- ThSi2-type yttrium disilicide [I41/amd]: GGA-PBEsol D(E) averaged from about 0.2 eV below to about 0.2 eV above EF 0.409 states/eV per atom